DFT results

gas-phase reaction [Y(OtBu)3]2 → 2 Y(OtBu)3 by a collision-limit estimate on ωB97M(2)//PBE0-D3(BJ) (remark: not checked against measurements) -> upper limit of log10 k∞ (k∞ in s⁻¹) at 200 °C -9.5, upper limit of log10 k∞ (k∞ in s⁻¹) at 300 °C -3.6, upper limit of log10 k∞ (k∞ in s⁻¹) at 400 °C 0.4
gas-phase reaction MgCp(NMe2) → MgCp + NMe2 by a collision-limit estimate on r²SCAN-D4//PBE0-D3(BJ) (remark: not checked against measurements) -> upper limit of log10 k∞ (k∞ in s⁻¹) at 200 °C -8.9, upper limit of log10 k∞ (k∞ in s⁻¹) at 300 °C -4.0, upper limit of log10 k∞ (k∞ in s⁻¹) at 400 °C -0.6
gas-phase reaction Cr(C2Me2)(CO)5 → Cr(CO)5 + butyne, C2Me2: 2-butyne, butyne: 2-butyne by a collision-limit estimate on ωB97M(2)//PBE0-D3(BJ) (remark: not checked against measurements) -> upper limit of log10 k∞ (k∞ in s⁻¹) at 200 °C 5.4, upper limit of log10 k∞ (k∞ in s⁻¹) at 300 °C 7.7, upper limit of log10 k∞ (k∞ in s⁻¹) at 400 °C 9.3
the gas-phase reaction InHI2 → InI2 + H by a collision-limit estimate on r²SCAN-D4//PBE0-D3(BJ) (remark: not checked against measurements) -> upper limit of log10 k∞ (k∞ in s⁻¹) at 200 °C -11.3, upper limit of log10 k∞ (k∞ in s⁻¹) at 300 °C -6.5, upper limit of log10 k∞ (k∞ in s⁻¹) at 400 °C -3.1
gas-phase reaction SbMe2(NEtMe) → SbMe2 + NEtMe by a collision-limit estimate on CCSD(T)//PBE0-D3(BJ) (remark: not checked against measurements) -> upper limit of log10 k∞ (k∞ in s⁻¹) at 200 °C -5.1, upper limit of log10 k∞ (k∞ in s⁻¹) at 300 °C -0.8, upper limit of log10 k∞ (k∞ in s⁻¹) at 400 °C 2.2
the gas-phase reaction Y(NHtBu)3 → Y(NHtBu)2 + NHtBu by a collision-limit estimate on r²SCAN-D4//PBE0-D3(BJ) (remark: not checked against measurements) -> upper limit of log10 k∞ (k∞ in s⁻¹) at 200 °C -18.7, upper limit of log10 k∞ (k∞ in s⁻¹) at 300 °C -11.7, upper limit of log10 k∞ (k∞ in s⁻¹) at 400 °C -6.8
gas-phase reaction [Ga(OH)3]2 → 2 Ga(OH)3 by a collision-limit estimate on CCSD(T)//PBE0-D3(BJ) (remark: not checked against measurements) -> upper limit of log10 k∞ (k∞ in s⁻¹) at 200 °C -2.4, upper limit of log10 k∞ (k∞ in s⁻¹) at 300 °C 1.2, upper limit of log10 k∞ (k∞ in s⁻¹) at 400 °C 3.6
the gas-phase reaction Zr(NMe2)3 → Zr(NMe2)2 + NMe2 by a collision-limit estimate on PBE0-D3(BJ) (remark: not checked against measurements; a ground state's spin is unsure) -> upper limit of log10 k∞ (k∞ in s⁻¹) at 200 °C -21.8, upper limit of log10 k∞ (k∞ in s⁻¹) at 300 °C -14.6, upper limit of log10 k∞ (k∞ in s⁻¹) at 400 °C -9.7
the gas-phase reaction BMe2I → BMeI + Me by a collision-limit estimate on ωB97M(2)//PBE0-D3(BJ) (remark: not checked against measurements) -> upper limit of log10 k∞ (k∞ in s⁻¹) at 200 °C -29.9, upper limit of log10 k∞ (k∞ in s⁻¹) at 300 °C -21.4, upper limit of log10 k∞ (k∞ in s⁻¹) at 400 °C -15.5
the gas-phase reaction RuH2(CO)4 → RuH(CO)4 + H by a collision-limit estimate on ωB97M(2)//PBE0-D3(BJ) (remark: not checked against measurements) -> upper limit of log10 k∞ (k∞ in s⁻¹) at 200 °C -17.3, upper limit of log10 k∞ (k∞ in s⁻¹) at 300 °C -11.3, upper limit of log10 k∞ (k∞ in s⁻¹) at 400 °C -7.1
gas-phase reaction Mn(allyl)2 → Mn(allyl) + allyl by a collision-limit estimate on ωB97M(2)//PBE0-D3(BJ) (remark: not checked against measurements; a ground state's spin is unsure) -> upper limit of log10 k∞ (k∞ in s⁻¹) at 200 °C -8.1, upper limit of log10 k∞ (k∞ in s⁻¹) at 300 °C -3.2, upper limit of log10 k∞ (k∞ in s⁻¹) at 400 °C 0.2
the gas-phase reaction Ta(SiH3)Cl4 → TaCl4 + SiH3 by a collision-limit estimate on ωB97M-V//PBE0-D3(BJ) (remark: not checked against measurements) -> upper limit of log10 k∞ (k∞ in s⁻¹) at 200 °C -2.0, upper limit of log10 k∞ (k∞ in s⁻¹) at 300 °C 1.4, upper limit of log10 k∞ (k∞ in s⁻¹) at 400 °C 3.8
gas-phase reaction InI → In + I by a collision-limit estimate on ωB97M(2)//PBE0-D3(BJ) (remark: not checked against measurements; spin-orbit coupling is treated only roughly) -> upper limit of log10 k∞ (k∞ in s⁻¹) at 200 °C -19.9, upper limit of log10 k∞ (k∞ in s⁻¹) at 300 °C -13.9, upper limit of log10 k∞ (k∞ in s⁻¹) at 400 °C -9.8
gas-phase reaction Zr(MeCp)(OEt)3 → Zr(MeCp)(OEt)2 + OEt by a collision-limit estimate on ωB97M-V//PBE0-D3(BJ) (remark: not checked against measurements) -> upper limit of log10 k∞ (k∞ in s⁻¹) at 200 °C -28.4, upper limit of log10 k∞ (k∞ in s⁻¹) at 300 °C -19.9, upper limit of log10 k∞ (k∞ in s⁻¹) at 400 °C -13.9
gas-phase reaction SnF4(NH3) → SnF4 + NH3 by a collision-limit estimate on CCSD(T)//PBE0-D3(BJ) (remark: not checked against measurements) -> upper limit of log10 k∞ (k∞ in s⁻¹) at 200 °C 4.6, upper limit of log10 k∞ (k∞ in s⁻¹) at 300 °C 6.8, upper limit of log10 k∞ (k∞ in s⁻¹) at 400 °C 8.3
gas-phase reaction GeH2(CO) → GeH2 + CO by a collision-limit estimate on CCSD(T)//PBE0-D3(BJ) (remark: not checked against measurements) -> upper limit of log10 k∞ (k∞ in s⁻¹) at 200 °C 9.7, upper limit of log10 k∞ (k∞ in s⁻¹) at 300 °C 10.9, upper limit of log10 k∞ (k∞ in s⁻¹) at 400 °C 11.7
gas-phase reaction GaCl(NH2)2 → GaCl(NH2) + NH2 by a collision-limit estimate on r²SCAN-D4//PBE0-D3(BJ) (remark: not checked against measurements) -> upper limit of log10 k∞ (k∞ in s⁻¹) at 200 °C -19.7, upper limit of log10 k∞ (k∞ in s⁻¹) at 300 °C -13.1, upper limit of log10 k∞ (k∞ in s⁻¹) at 400 °C -8.5
gas-phase reaction SiH3(OSiH3) → SiH2(OSiH3) + H by a collision-limit estimate on PBE0-D3(BJ) (remark: not checked against measurements) -> upper limit of log10 k∞ (k∞ in s⁻¹) at 200 °C -23.3, upper limit of log10 k∞ (k∞ in s⁻¹) at 300 °C -16.1, upper limit of log10 k∞ (k∞ in s⁻¹) at 400 °C -11.1
gas-phase reaction Co(guan)3 → Co(guan)2 + guan, guan: N,N'-diisopropyl-2-dimethylamidoguanidinato by a collision-limit estimate on ωB97M(2)//PBE0-D3(BJ) (remark: not checked against measurements; the functionals disagree widely; far from the other functionals; a ground state's spin is unsure) -> upper limit of log10 k∞ (k∞ in s⁻¹) at 200 °C 0.7, upper limit of log10 k∞ (k∞ in s⁻¹) at 300 °C 4.7, upper limit of log10 k∞ (k∞ in s⁻¹) at 400 °C 7.4
gas-phase reaction ZnMe(acac) → ZnMe + acac, acac: acetylacetonato by a collision-limit estimate on ωB97M(2)//PBE0-D3(BJ) (remark: not checked against measurements) -> upper limit of log10 k∞ (k∞ in s⁻¹) at 200 °C -26.8, upper limit of log10 k∞ (k∞ in s⁻¹) at 300 °C -18.7, upper limit of log10 k∞ (k∞ in s⁻¹) at 400 °C -13.1
the gas-phase reaction Al(dmap)3 → Al(dmap)2 + dmap, dmap: 1-dimethylamino-2-propoxo by a collision-limit estimate on ωB97M-V//PBE0-D3(BJ) (remark: not checked against measurements) -> upper limit of log10 k∞ (k∞ in s⁻¹) at 200 °C -36.9, upper limit of log10 k∞ (k∞ in s⁻¹) at 300 °C -26.7, upper limit of log10 k∞ (k∞ in s⁻¹) at 400 °C -19.5
gas-phase reaction W(NtBu)2I2 → W(NtBu)2I + I by a collision-limit estimate on r²SCAN-D4//PBE0-D3(BJ) (remark: not checked against measurements) -> upper limit of log10 k∞ (k∞ in s⁻¹) at 200 °C -17.0, upper limit of log10 k∞ (k∞ in s⁻¹) at 300 °C -10.9, upper limit of log10 k∞ (k∞ in s⁻¹) at 400 °C -6.6
the gas-phase reaction SnH2(NH3) → SnH2 + NH3 by a collision-limit estimate on PBE0-D3(BJ) (remark: not checked against measurements) -> upper limit of log10 k∞ (k∞ in s⁻¹) at 200 °C 7.0, upper limit of log10 k∞ (k∞ in s⁻¹) at 300 °C 8.6, upper limit of log10 k∞ (k∞ in s⁻¹) at 400 °C 9.7
gas-phase reaction ZrF4(OMe2) → ZrF4 + Me2O by a collision-limit estimate on PBE0-D3(BJ) (remark: not checked against measurements) -> upper limit of log10 k∞ (k∞ in s⁻¹) at 200 °C 9.2, upper limit of log10 k∞ (k∞ in s⁻¹) at 300 °C 10.6, upper limit of log10 k∞ (k∞ in s⁻¹) at 400 °C 11.6